Relaxed structures from a DFT study of these cases:
- a layer of atomic N on the Al/Ni-terminated NiAl(110) surface; 5.7 N atoms/nm²
- subsurface interstitial N under the Al/Ni-terminated NiAl(110) surface
- inward diffusion of N at the Al/Ni-terminated NiAl(110) surface
- outward diffusion of N at the Al/Ni-terminated NiAl(110) surface
- the transition state for diffusion of N into the Al/Ni-terminated NiAl(110) surface

They can include metastable forms, forms that only their symmetry keeps from distorting, and reference structures, such as a clean host or a free molecule. Many lattices were held, and may come from another functional. Learned potentials proposed many of the starting structures, and made any amorphous part.

A slab (36 Al, 4 N and 36 Ni atoms), relaxed in rev-vdW-DF2 with the first 24 atoms held:
76
Lattice="8.6358 0 0 -2.8786 8.1419 0 0 0 23.7" pbc="T T F"
Ni 0 0 5.5
Al 6.237 0.678 5.5
Ni 3.838 1.357 5.5
Al 1.439 2.035 5.5
Ni -0.96 2.714 5.5
Al 5.277 3.392 5.5
Ni 2.879 4.071 5.5
Al 0.48 4.75 5.5
Ni -1.919 5.428 5.5
Al 4.318 6.106 5.5
Ni 1.919 6.785 5.5
Al -0.48 7.463 5.5
Al 4.318 0 7.535
Ni 1.919 0.678 7.535
Al -0.48 1.357 7.535
Ni 5.757 2.035 7.535
Al 3.358 2.714 7.535
Ni 0.959 3.392 7.535
Al -1.439 4.071 7.535
Ni 4.798 4.75 7.535
Al 2.399 5.428 7.535
Ni 0 6.106 7.535
Al -2.399 6.785 7.535
Ni 3.838 7.463 7.535
Al 6.229 0.691 9.564
Ni 3.838 1.357 9.585
Al 1.446 2.023 9.564
Ni -0.951 2.717 9.556
Al 5.279 3.384 9.559
Ni 2.886 4.055 9.589
Al 0.486 4.756 9.551
Ni -1.919 5.428 9.551
Al 4.311 6.099 9.551
Ni 1.911 6.801 9.588
Al -0.482 7.472 9.559
Ni 5.748 8.138 9.557
Ni 1.908 0.649 11.616
Al 8.155 1.356 11.582
Ni 5.765 2.063 11.616
Ni 0.977 3.402 11.55
Al -1.437 4.08 11.585
Ni 4.811 4.736 11.569
Al 2.397 5.428 11.617
Ni -0.016 6.118 11.568
Al 6.231 6.774 11.585
Ni 3.817 7.453 11.55
Al 4.304 0.012 11.661
Al 3.369 2.7 11.662
Al 0.496 4.729 13.543
Al 4.297 6.125 13.543
Al 6.242 0.641 13.551
Al 1.43 2.071 13.552
Ni 7.653 2.746 13.604
Ni 6.713 5.425 13.629
Ni -2.859 8.108 13.606
Al 5.259 3.391 13.676
Ni 2.887 4.089 13.707
Ni 1.904 6.766 13.71
Al -0.468 7.459 13.672
Ni 3.835 1.354 13.826
Ni 4.845 5.089 15.544
Ni -0.055 5.763 15.544
Ni 1.84 1.026 15.596
Al 8.153 1.356 15.627
Ni 5.83 1.676 15.6
Ni 0.809 3.356 15.567
Ni 3.984 7.497 15.567
Al 7.094 3.943 15.745
Al -2.304 6.907 15.748
Al 3.59 2.803 15.942
Al 1.191 8.046 15.947
Al 2.396 5.432 16.116
N 5.359 3.403 16.214
N -0.574 7.444 16.229
N 2.222 3.715 16.729
N 2.571 7.15 16.733

A slab (36 Al, 4 N and 36 Ni atoms), relaxed in rev-vdW-DF2 with the first 24 atoms held:
76
Lattice="8.6358 0 0 -2.8786 8.1419 0 0 0 23.7" pbc="T T F"
Ni 0 0 5.5
Al 6.237 0.678 5.5
Ni 3.838 1.357 5.5
Al 1.439 2.035 5.5
Ni -0.96 2.714 5.5
Al 5.277 3.392 5.5
Ni 2.879 4.071 5.5
Al 0.48 4.75 5.5
Ni -1.919 5.428 5.5
Al 4.318 6.106 5.5
Ni 1.919 6.785 5.5
Al -0.48 7.463 5.5
Al 4.318 0 7.535
Ni 1.919 0.678 7.535
Al -0.48 1.357 7.535
Ni 5.757 2.035 7.535
Al 3.358 2.714 7.535
Ni 0.959 3.392 7.535
Al -1.439 4.071 7.535
Ni 4.798 4.75 7.535
Al 2.399 5.428 7.535
Ni 0 6.106 7.535
Al -2.399 6.785 7.535
Ni 3.838 7.463 7.535
Ni 0.011 0.012 9.549
Ni 2.889 4.083 9.549
Al 6.246 0.676 9.577
Ni 3.846 1.35 9.56
Al 1.444 2.042 9.554
Ni -0.951 2.715 9.586
Al 5.291 3.397 9.566
Al 0.488 4.747 9.577
Ni -1.911 5.421 9.56
Al 4.323 6.113 9.554
Ni 1.928 6.786 9.586
Al -0.467 7.468 9.566
Al 3.383 2.721 11.549
Al -2.375 6.792 11.549
Al 4.338 0.006 11.619
Ni 1.936 0.722 11.591
Al -0.482 1.364 11.604
Ni 5.774 2.054 11.608
Ni 0.996 3.349 11.619
Al -1.419 4.077 11.62
Ni 4.815 4.793 11.592
Al 2.396 5.435 11.604
Ni 0.017 6.125 11.608
Ni 3.874 7.42 11.619
Ni 2.874 4.011 13.526
Ni 5.752 8.082 13.526
Al 6.21 0.616 13.57
Ni 3.824 1.489 13.628
Al 5.305 3.452 13.579
Al 0.453 4.687 13.57
Ni -1.933 5.56 13.629
Al -0.452 7.522 13.578
Al 1.4 1.982 13.73
Ni 7.616 2.656 13.717
Al 4.278 6.053 13.729
Ni 1.859 6.727 13.717
Ni 5.816 1.872 15.542
Ni 0.06 5.943 15.543
Ni 0.542 3.356 15.635
Ni 3.42 7.427 15.635
Al 4.139 0.125 15.696
Al 3.731 2.982 15.735
Al 7.018 4.196 15.696
Al -2.025 7.053 15.736
Al 8.055 1.115 15.832
Al 2.297 5.187 15.834
Ni 1.895 1.435 16.158
Ni 4.773 5.505 16.154
N 5.36 3.672 16.269
N -0.397 7.743 16.272
N 2.134 3.368 16.566
N 5.012 7.439 16.564

A slab (36 Al, 4 N and 36 Ni atoms), relaxed in rev-vdW-DF2 with the first 24 atoms held:
76
Lattice="8.6358 0 0 -2.8786 8.1419 0 0 0 23.7" pbc="T T F"
Ni 0 0 5.5
Al 6.237 0.678 5.5
Ni 3.838 1.357 5.5
Al 1.439 2.035 5.5
Ni -0.96 2.714 5.5
Al 5.277 3.392 5.5
Ni 2.879 4.071 5.5
Al 0.48 4.75 5.5
Ni -1.919 5.428 5.5
Al 4.318 6.106 5.5
Ni 1.919 6.785 5.5
Al -0.48 7.463 5.5
Al 4.318 0 7.535
Ni 1.919 0.678 7.535
Al -0.48 1.357 7.535
Ni 5.757 2.035 7.535
Al 3.358 2.714 7.535
Ni 0.959 3.392 7.535
Al -1.439 4.071 7.535
Ni 4.798 4.75 7.535
Al 2.399 5.428 7.535
Ni 0 6.106 7.535
Al -2.399 6.785 7.535
Ni 3.838 7.463 7.535
Ni 7.667 2.713 9.543
Al 0.486 4.755 9.54
Al -0.478 7.473 9.549
Al 6.233 0.683 9.573
Ni 3.844 1.365 9.58
Al 1.445 2.025 9.552
Al 5.269 3.394 9.586
Ni 2.872 4.06 9.599
Ni -1.914 5.438 9.553
Al 4.315 6.095 9.588
Ni 1.925 6.789 9.577
Ni 5.759 8.132 9.555
Ni 0.942 3.391 11.529
Ni -0.004 6.119 11.545
Al 4.314 0.004 11.608
Ni 1.915 0.658 11.597
Al 8.154 1.333 11.559
Al 7.187 4.084 11.555
Al 2.415 5.415 11.636
Al 6.216 6.782 11.596
Ni 3.801 7.476 11.612
Ni 5.758 2.038 11.662
Al 3.362 2.733 11.657
Ni 4.814 4.721 11.67
Al 1.464 2.084 13.541
Ni -0.891 2.736 13.475
Al 0.519 4.744 13.511
Ni 0.003 0.026 13.634
Ni 3.804 1.289 13.649
Ni 6.702 5.391 13.608
Al 4.313 6.148 13.599
Al -0.517 7.436 13.612
Al 6.224 0.7 13.71
Ni 1.875 6.817 13.652
Al 5.323 3.323 13.758
Ni 2.94 4.103 13.808
Ni 0.954 3.434 15.519
Ni -0.003 5.806 15.496
Ni 1.817 0.993 15.569
Al -0.461 1.451 15.64
Ni 4.736 4.99 15.632
Ni 4.138 7.488 15.598
Al 7.185 3.957 15.666
Al -2.3 6.763 15.741
N 5.513 3.152 15.833
Al 1.039 8.041 15.84
Al 3.694 2.548 15.854
N 2.801 4.105 16.024
Al 2.362 5.848 16.016
N -0.666 7.416 16.288
Ni 5.816 1.29 16.357
N 2.632 7.592 16.731

A slab (36 Al, 4 N and 36 Ni atoms), relaxed in rev-vdW-DF2 with the first 24 atoms held:
76
Lattice="8.6358 0 0 -2.8786 8.1419 0 0 0 23.7" pbc="T T F"
Ni 0 0 5.5
Al 6.237 0.678 5.5
Ni 3.838 1.357 5.5
Al 1.439 2.035 5.5
Ni -0.96 2.714 5.5
Al 5.277 3.392 5.5
Ni 2.879 4.071 5.5
Al 0.48 4.75 5.5
Ni -1.919 5.428 5.5
Al 4.318 6.106 5.5
Ni 1.919 6.785 5.5
Al -0.48 7.463 5.5
Al 4.318 0 7.535
Ni 1.919 0.678 7.535
Al -0.48 1.357 7.535
Ni 5.757 2.035 7.535
Al 3.358 2.714 7.535
Ni 0.959 3.392 7.535
Al -1.439 4.071 7.535
Ni 4.798 4.75 7.535
Al 2.399 5.428 7.535
Ni 0 6.106 7.535
Al -2.399 6.785 7.535
Ni 3.838 7.463 7.535
Al 6.228 0.69 9.551
Ni 3.839 1.362 9.579
Al 1.444 2.021 9.57
Ni -0.954 2.715 9.557
Al 5.277 3.391 9.56
Ni 2.886 4.049 9.583
Al 0.485 4.751 9.556
Ni -1.915 5.43 9.558
Al 4.313 6.094 9.554
Ni 1.911 6.801 9.58
Al -0.485 7.474 9.567
Ni 5.746 8.139 9.563
Ni 3.806 7.468 11.533
Al 4.29 0.019 11.644
Ni 1.892 0.66 11.639
Al 8.149 1.358 11.597
Ni 5.756 2.046 11.584
Ni 0.963 3.384 11.571
Al 7.188 4.073 11.598
Ni 4.797 4.728 11.589
Al 2.392 5.415 11.596
Ni -0.02 6.104 11.566
Al 6.231 6.777 11.599
Al 3.359 2.689 11.669
Al 4.301 6.162 13.521
Al 6.255 0.634 13.555
Al 1.445 2.068 13.607
Ni 7.613 2.724 13.629
Al 0.472 4.719 13.556
Ni 1.908 6.747 13.607
Ni -2.844 8.13 13.647
Al 5.261 3.403 13.651
Ni 2.905 4.118 13.713
Ni 6.687 5.425 13.656
Al -0.46 7.428 13.688
Ni 3.857 1.303 13.805
Ni 5.801 1.794 15.541
Ni 4.797 5.11 15.528
Ni 0.955 3.402 15.551
Ni -0.097 5.727 15.578
Ni 3.935 7.498 15.574
Ni 1.856 0.941 15.659
Al -0.465 1.389 15.695
N 3.876 1.267 15.824
Al 7.103 3.901 15.849
Al 2.297 5.401 15.812
Al -2.346 6.922 15.777
Al 3.489 3.033 15.984
N 5.329 3.515 16.349
N -0.698 7.306 16.502
Al 1.093 7.754 16.535
N 2.662 6.909 16.803

A slab (36 Al, 4 N and 36 Ni atoms), relaxed in rev-vdW-DF2 with the first 24 atoms held:
76
Lattice="8.6358 0 0 -2.8786 8.1419 0 0 0 23.7" pbc="T T F"
Ni 0 0 5.5
Al 6.237 0.678 5.5
Ni 3.838 1.357 5.5
Al 1.439 2.035 5.5
Ni -0.96 2.714 5.5
Al 5.277 3.392 5.5
Ni 2.879 4.071 5.5
Al 0.48 4.75 5.5
Ni -1.919 5.428 5.5
Al 4.318 6.106 5.5
Ni 1.919 6.785 5.5
Al -0.48 7.463 5.5
Al 4.318 0 7.535
Ni 1.919 0.678 7.535
Al -0.48 1.357 7.535
Ni 5.757 2.035 7.535
Al 3.358 2.714 7.535
Ni 0.959 3.392 7.535
Al -1.439 4.071 7.535
Ni 4.798 4.75 7.535
Al 2.399 5.428 7.535
Ni 0 6.106 7.535
Al -2.399 6.785 7.535
Ni 3.838 7.463 7.535
Al 6.237 0.691 9.56
Ni 3.839 1.357 9.573
Al 1.44 2.023 9.561
Ni -0.96 2.726 9.567
Al 5.278 3.393 9.567
Ni 2.88 4.059 9.566
Al 0.48 4.762 9.561
Ni -1.919 5.428 9.574
Al 4.318 6.094 9.56
Ni 1.918 6.797 9.567
Al -0.48 7.463 9.569
Ni 5.759 8.13 9.567
Ni 3.838 7.464 11.549
Al 4.315 0.01 11.616
Ni 1.923 0.66 11.622
Al -0.479 1.357 11.584
Ni 5.755 2.054 11.619
Al 3.361 2.705 11.615
Ni 0.96 3.392 11.55
Al -1.441 4.08 11.616
Ni 4.801 4.731 11.619
Al 2.399 5.428 11.583
Ni -0.004 6.126 11.623
Al -2.396 6.776 11.616
Ni 0.02 0.007 13.619
Al 6.244 0.642 13.568
Al 1.43 2.073 13.568
Ni 7.655 2.706 13.618
Ni 2.901 4.077 13.619
Al 0.489 4.711 13.568
Al 4.307 6.144 13.565
Ni 1.897 6.777 13.617
Ni 3.838 1.359 13.695
Al 5.278 3.393 13.714
Ni -1.919 5.429 13.696
Al -0.48 7.465 13.722
Ni 1.899 1.063 15.631
Ni 5.78 1.658 15.629
Ni 0.962 3.393 15.563
Ni 4.777 5.13 15.621
Ni 0.025 5.723 15.627
Ni 3.84 7.464 15.56
Al -0.479 1.358 15.767
Al 3.452 2.869 15.792
Al 7.11 3.918 15.785
Al 2.402 5.429 15.765
Al -2.31 6.94 15.798
Al 1.355 7.99 15.786
N 5.281 3.396 16.126
N -0.476 7.464 16.102
N 6.314 6.173 18.959
N 6.004 5.456 19.752

A slab (36 Al, 4 N and 36 Ni atoms), relaxed in rev-vdW-DF2 with the first 24 atoms held:
76
Lattice="8.6358 0 0 -2.8786 8.1419 0 0 0 23.7" pbc="T T F"
Ni 0 0 5.5
Al 6.237 0.678 5.5
Ni 3.838 1.357 5.5
Al 1.439 2.035 5.5
Ni -0.96 2.714 5.5
Al 5.277 3.392 5.5
Ni 2.879 4.071 5.5
Al 0.48 4.75 5.5
Ni -1.919 5.428 5.5
Al 4.318 6.106 5.5
Ni 1.919 6.785 5.5
Al -0.48 7.463 5.5
Al 4.318 0 7.535
Ni 1.919 0.678 7.535
Al -0.48 1.357 7.535
Ni 5.757 2.035 7.535
Al 3.358 2.714 7.535
Ni 0.959 3.392 7.535
Al -1.439 4.071 7.535
Ni 4.798 4.75 7.535
Al 2.399 5.428 7.535
Ni 0 6.106 7.535
Al -2.399 6.785 7.535
Ni 3.838 7.463 7.535
Al 0.478 4.745 9.547
Al 6.234 0.675 9.562
Ni 3.853 1.359 9.58
Al 1.45 2.017 9.57
Ni -0.95 2.694 9.558
Al 5.28 3.392 9.559
Ni 2.883 4.055 9.575
Ni 6.707 5.444 9.56
Al 4.306 6.107 9.558
Ni 1.897 6.798 9.575
Al -0.491 7.484 9.567
Ni 5.744 8.14 9.569
Ni -0.033 6.119 11.533
Al 8.161 1.332 11.632
Ni 5.773 2.034 11.573
Ni 0.967 3.367 11.551
Al 7.189 4.076 11.57
Ni 4.785 4.753 11.574
Al 2.386 5.428 11.587
Al 6.225 6.802 11.63
Ni 3.81 7.457 11.578
Al 4.305 0.012 11.657
Ni 1.918 0.675 11.657
Al 3.365 2.689 11.654
Al 0.478 4.739 13.488
Al 6.235 0.661 13.614
Al 1.434 2.075 13.632
Ni 7.617 2.728 13.597
Al 5.251 3.398 13.575
Ni 6.71 5.417 13.625
Al 4.343 6.131 13.596
Ni 1.963 6.751 13.638
Ni 2.904 4.145 13.664
Al -0.448 7.409 13.664
Ni 3.837 1.279 13.811
Ni -2.851 8.119 13.768
Ni 5.676 2.044 15.496
Ni 0.921 3.523 15.48
Ni 4.848 4.798 15.504
Ni 0.054 5.842 15.5
Ni 3.991 7.502 15.608
Ni 1.882 0.779 15.707
Al 7.098 4.041 15.748
N 0.054 0.041 15.805
Al -0.579 1.722 15.813
Al 3.241 3.011 15.841
N 3.864 1.317 15.897
Al 2.431 5.444 15.866
Al -2.177 6.531 16.237
Al 1.2 7.806 16.619
N -0.526 7.227 16.72
N 2.753 6.949 16.86

A slab (36 Al, 4 N and 36 Ni atoms), relaxed in rev-vdW-DF2 with the first 24 atoms held:
76
Lattice="8.6358 0 0 -2.8786 8.1419 0 0 0 23.7" pbc="T T F"
Ni 0 0 5.5
Al 6.237 0.678 5.5
Ni 3.838 1.357 5.5
Al 1.439 2.035 5.5
Ni -0.96 2.714 5.5
Al 5.277 3.392 5.5
Ni 2.879 4.071 5.5
Al 0.48 4.75 5.5
Ni -1.919 5.428 5.5
Al 4.318 6.106 5.5
Ni 1.919 6.785 5.5
Al -0.48 7.463 5.5
Al 4.318 0 7.535
Ni 1.919 0.678 7.535
Al -0.48 1.357 7.535
Ni 5.757 2.035 7.535
Al 3.358 2.714 7.535
Ni 0.959 3.392 7.535
Al -1.439 4.071 7.535
Ni 4.798 4.75 7.535
Al 2.399 5.428 7.535
Ni 0 6.106 7.535
Al -2.399 6.785 7.535
Ni 3.838 7.463 7.535
Al 6.24 0.682 9.55
Al 5.28 3.391 9.55
Al 4.315 6.104 9.548
Ni 3.845 1.351 9.572
Al 1.445 2.02 9.575
Ni -0.956 2.712 9.561
Ni 2.884 4.066 9.568
Al 0.479 4.757 9.564
Ni -1.919 5.435 9.566
Ni 1.919 6.799 9.575
Al -0.481 7.469 9.569
Ni 5.755 8.136 9.573
Ni 3.828 7.465 11.55
Al 4.308 0.004 11.647
Al 8.157 1.351 11.613
Ni 5.77 2.034 11.557
Al 3.353 2.696 11.605
Ni 0.964 3.395 11.571
Al -1.442 4.079 11.595
Ni 4.791 4.748 11.555
Al 2.391 5.434 11.601
Ni -0.015 6.138 11.598
Al 6.234 6.779 11.624
Ni 1.903 0.624 11.652
Al 0.485 4.72 13.536
Al 6.231 0.659 13.596
Al 1.415 2.061 13.56
Ni 7.603 2.72 13.648
Al 5.27 3.391 13.568
Ni 6.697 5.443 13.638
Al 4.316 6.115 13.566
Ni 1.94 6.785 13.646
Ni 3.841 1.375 13.654
Ni 2.917 4.083 13.66
Ni 5.759 8.085 13.698
Al -0.438 7.474 13.815
Ni 5.755 2.033 15.507
Ni 0.888 3.373 15.527
Ni 4.716 4.736 15.471
Ni 0.063 5.726 15.542
Ni 3.963 7.465 15.544
Ni 1.711 1.026 15.609
Al 8.055 1.388 15.737
Al 2.369 5.304 15.836
Al 3.242 2.837 15.861
Al 7.195 3.925 15.935
Al -2.293 6.9 15.913
N -0.472 7.466 16.029
Al 1.252 8.076 16.448
N 6.072 5.222 16.588
N 2.611 6.91 16.648
N 4.387 1.701 16.69

A slab (36 Al, 4 N and 36 Ni atoms), relaxed in rev-vdW-DF2 with the first 24 atoms held:
76
Lattice="8.6358 0 0 -2.8786 8.1419 0 0 0 23.7" pbc="T T F"
Ni 0 0 5.5
Al 6.237 0.678 5.5
Ni 3.838 1.357 5.5
Al 1.439 2.035 5.5
Ni -0.96 2.714 5.5
Al 5.277 3.392 5.5
Ni 2.879 4.071 5.5
Al 0.48 4.75 5.5
Ni -1.919 5.428 5.5
Al 4.318 6.106 5.5
Ni 1.919 6.785 5.5
Al -0.48 7.463 5.5
Al 4.318 0 7.535
Ni 1.919 0.678 7.535
Al -0.48 1.357 7.535
Ni 5.757 2.035 7.535
Al 3.358 2.714 7.535
Ni 0.959 3.392 7.535
Al -1.439 4.071 7.535
Ni 4.798 4.75 7.535
Al 2.399 5.428 7.535
Ni 0 6.106 7.535
Al -2.399 6.785 7.535
Ni 3.838 7.463 7.535
Al 4.305 6.111 9.537
Ni 8.629 0.001 9.559
Al 6.236 0.69 9.556
Ni 3.845 1.341 9.574
Al 1.455 2.02 9.585
Ni -0.936 2.713 9.559
Al 5.283 3.378 9.551
Ni 2.887 4.063 9.569
Al 0.48 4.767 9.57
Ni 6.704 5.43 9.561
Ni 1.902 6.813 9.575
Al -0.485 7.463 9.591
Ni 4.8 4.759 11.53
Ni 3.838 7.476 11.543
Al -0.459 1.351 11.604
Ni 5.793 2.037 11.593
Al 3.373 2.675 11.616
Ni 0.98 3.415 11.575
Al -1.427 4.067 11.571
Al 2.382 5.457 11.576
Al 6.226 6.794 11.593
Al 4.309 0.016 11.675
Ni 1.925 0.628 11.679
Ni -0.04 6.122 11.675
Ni 2.909 4.12 13.52
Al 6.242 0.659 13.597
Al 1.432 2.074 13.563
Ni 7.635 2.724 13.616
Al 5.246 3.419 13.569
Al 0.497 4.737 13.643
Ni 6.694 5.417 13.558
Al 4.313 6.128 13.58
Ni 1.956 6.776 13.635
Ni -2.834 8.087 13.683
Ni 3.834 1.33 13.803
Al -0.416 7.383 13.846
Ni 5.685 2.067 15.489
Ni 4.931 4.881 15.499
Ni 1.823 0.938 15.583
Ni 0.757 3.219 15.574
Ni 3.95 7.523 15.574
Al 8.048 1.342 15.681
Al 7.11 4.014 15.693
Al 3.176 3.25 15.803
Al -2.291 6.767 15.782
N 3.825 1.564 15.929
Ni 0.438 5.508 15.953
N -0.467 7.215 15.983
Al 1.261 7.95 16.231
N 1.768 4.308 16.67
Al 3.102 5.571 16.879
N 2.736 7.316 17.027

A slab (36 Al, 4 N and 36 Ni atoms), relaxed in rev-vdW-DF2 with the first 24 atoms held:
76
Lattice="8.6358 0 0 -2.8786 8.1419 0 0 0 23.7" pbc="T T F"
Ni 0 0 5.5
Al 6.237 0.678 5.5
Ni 3.838 1.357 5.5
Al 1.439 2.035 5.5
Ni -0.96 2.714 5.5
Al 5.277 3.392 5.5
Ni 2.879 4.071 5.5
Al 0.48 4.75 5.5
Ni -1.919 5.428 5.5
Al 4.318 6.106 5.5
Ni 1.919 6.785 5.5
Al -0.48 7.463 5.5
Al 4.318 0 7.535
Ni 1.919 0.678 7.535
Al -0.48 1.357 7.535
Ni 5.757 2.035 7.535
Al 3.358 2.714 7.535
Ni 0.959 3.392 7.535
Al -1.439 4.071 7.535
Ni 4.798 4.75 7.535
Al 2.399 5.428 7.535
Ni 0 6.106 7.535
Al -2.399 6.785 7.535
Ni 3.838 7.463 7.535
Al 6.231 0.679 9.559
Ni 3.847 1.351 9.582
Al 1.449 2.015 9.565
Ni -0.954 2.709 9.556
Al 5.269 3.392 9.564
Ni 2.873 4.062 9.585
Al 0.472 4.759 9.554
Ni 6.707 5.443 9.554
Al 4.305 6.097 9.551
Ni 1.91 6.798 9.587
Al -0.483 7.472 9.572
Ni 5.751 8.127 9.558
Ni 0.924 3.374 11.534
Ni 1.909 0.649 11.647
Al 8.15 1.331 11.58
Ni 5.759 2.031 11.586
Al 3.348 2.695 11.646
Al 7.165 4.079 11.568
Ni 4.754 4.765 11.592
Al 2.364 5.427 11.618
Ni -0.058 6.115 11.592
Al 6.216 6.783 11.617
Ni 3.818 7.434 11.564
Al 1.42 8.136 11.669
Ni 7.611 2.698 13.548
Al 0.483 4.723 13.527
Al 6.249 0.624 13.57
Al 1.427 2.089 13.571
Al 5.248 3.42 13.588
Ni 2.885 4.121 13.663
Ni 6.692 5.425 13.654
Al 4.314 6.123 13.653
Ni 1.929 6.745 13.696
Al -0.462 7.434 13.727
Ni -2.869 8.132 13.679
Ni 3.85 1.325 13.753
Ni 5.774 1.987 15.426
Ni 0.864 3.425 15.489
Ni 1.761 0.953 15.598
Ni 4.961 4.805 15.6
Ni 0.064 5.726 15.581
Ni 3.92 7.555 15.617
Al 8.11 1.429 15.707
Al 7.153 3.946 15.723
N 3.985 1.383 15.76
Al -2.392 6.806 15.751
Al 3.111 2.922 15.999
N -0.705 7.336 16.301
Al 1.076 7.859 16.399
Al 2.374 5.408 16.451
N 3.772 4.327 16.902
N 2.638 7.153 16.879

A slab (36 Al, 4 N and 36 Ni atoms), relaxed in rev-vdW-DF2 with the first 24 atoms held:
76
Lattice="8.6358 0 0 -2.8786 8.1419 0 0 0 23.7" pbc="T T F"
Ni 0 0 5.5
Al 6.237 0.678 5.5
Ni 3.838 1.357 5.5
Al 1.439 2.035 5.5
Ni -0.96 2.714 5.5
Al 5.277 3.392 5.5
Ni 2.879 4.071 5.5
Al 0.48 4.75 5.5
Ni -1.919 5.428 5.5
Al 4.318 6.106 5.5
Ni 1.919 6.785 5.5
Al -0.48 7.463 5.5
Al 4.318 0 7.535
Ni 1.919 0.678 7.535
Al -0.48 1.357 7.535
Ni 5.757 2.035 7.535
Al 3.358 2.714 7.535
Ni 0.959 3.392 7.535
Al -1.439 4.071 7.535
Ni 4.798 4.75 7.535
Al 2.399 5.428 7.535
Ni 0 6.106 7.535
Al -2.399 6.785 7.535
Ni 3.838 7.463 7.535
Al 6.241 0.666 9.554
Ni 3.843 1.346 9.578
Al 1.44 2.035 9.558
Ni 7.669 2.714 9.553
Al 5.266 3.398 9.554
Ni 2.867 4.088 9.579
Al 0.471 4.757 9.563
Ni 6.703 5.439 9.563
Al 4.311 6.108 9.562
Ni 1.924 6.779 9.592
Al -0.471 7.457 9.562
Ni -2.861 8.129 9.56
Ni 5.739 2.015 11.532
Ni 1.912 0.655 11.574
Al 8.15 1.336 11.578
Al 3.339 2.721 11.598
Ni 0.932 3.399 11.564
Al 7.174 4.084 11.583
Ni 4.769 4.77 11.585
Ni -0.019 6.111 11.607
Al 6.233 6.781 11.635
Ni 3.844 7.443 11.598
Al 2.384 5.444 11.673
Al 1.432 8.109 11.651
Al 1.416 2.051 13.545
Al 5.292 3.349 13.521
Al 6.196 0.707 13.56
Ni 3.792 1.375 13.597
Ni 7.652 2.703 13.559
Al 0.511 4.737 13.582
Ni 2.932 4.066 13.714
Ni -1.891 5.452 13.695
Al 4.332 6.092 13.667
Al -0.509 7.486 13.69
Ni 5.694 8.105 13.682
Ni 1.904 6.824 13.845
Ni 1.041 3.409 15.522
Ni 5.026 4.475 15.535
Ni 1.674 0.88 15.556
Ni 5.791 2.055 15.562
Ni 0.077 5.878 15.613
Ni 3.74 7.694 15.573
Al 8.087 1.464 15.713
Al -1.304 3.976 15.705
Al 3.294 2.662 15.821
Al 6.194 6.762 15.847
N 1.873 6.839 15.886
Al 2.769 5.276 16.011
N 4.511 6.088 16.355
N -0.823 7.401 16.511
Al 3.757 0.025 16.599
N 4.462 1.668 16.829

A slab (36 Al, 4 N and 36 Ni atoms), relaxed in rev-vdW-DF2 with the first 24 atoms held:
76
Lattice="8.6358 0 0 -2.8786 8.1419 0 0 0 23.7" pbc="T T F"
Ni 0 0 5.5
Al 6.237 0.678 5.5
Ni 3.838 1.357 5.5
Al 1.439 2.035 5.5
Ni -0.96 2.714 5.5
Al 5.277 3.392 5.5
Ni 2.879 4.071 5.5
Al 0.48 4.75 5.5
Ni -1.919 5.428 5.5
Al 4.318 6.106 5.5
Ni 1.919 6.785 5.5
Al -0.48 7.463 5.5
Al 4.318 0 7.535
Ni 1.919 0.678 7.535
Al -0.48 1.357 7.535
Ni 5.757 2.035 7.535
Al 3.358 2.714 7.535
Ni 0.959 3.392 7.535
Al -1.439 4.071 7.535
Ni 4.798 4.75 7.535
Al 2.399 5.428 7.535
Ni 0 6.106 7.535
Al -2.399 6.785 7.535
Ni 3.838 7.463 7.535
Ni 2.89 4.065 9.537
Al 6.243 0.686 9.58
Ni 3.85 1.353 9.558
Al 1.442 2.021 9.563
Ni -0.945 2.715 9.585
Al 5.286 3.392 9.576
Al 0.476 4.758 9.56
Ni 6.71 5.438 9.573
Al 4.313 6.101 9.569
Ni 1.92 6.804 9.565
Al -0.483 7.467 9.552
Ni 5.75 8.13 9.575
Al 4.313 0.016 11.621
Ni 1.894 0.616 11.605
Al 8.144 1.334 11.611
Ni 5.777 2.042 11.639
Al 3.368 2.684 11.566
Ni 0.957 3.383 11.565
Al 7.18 4.086 11.602
Ni 4.786 4.755 11.637
Al 2.378 5.439 11.555
Ni -0.043 6.149 11.588
Al 6.214 6.774 11.621
Ni 3.829 7.444 11.623
Al 1.41 2.026 13.524
Ni 2.782 4.028 13.457
Al 0.45 4.731 13.522
Ni 3.882 1.4 13.628
Ni 7.601 2.694 13.621
Ni -1.917 5.492 13.637
Ni 1.91 6.783 13.56
Al 6.231 0.621 13.688
Al 5.257 3.453 13.689
Al 4.276 6.062 13.71
Ni 5.768 8.073 13.681
Al -0.405 7.515 13.762
N 3.71 4.501 15.154
Ni 0.932 3.383 15.473
Ni 0.052 5.785 15.533
Ni 1.815 1.048 15.57
Ni 5.869 2.085 15.579
Al -0.473 1.416 15.709
Ni 5.361 5.065 15.743
Ni 4.121 7.498 15.703
Al -1.307 3.948 15.845
Al 3.278 2.824 15.888
Al -2.131 7.007 15.919
Al 2.279 5.41 15.968
N -0.341 7.541 16.15
Al 4.258 0.022 16.55
N 4.494 1.809 16.761
N 2.721 6.969 16.773
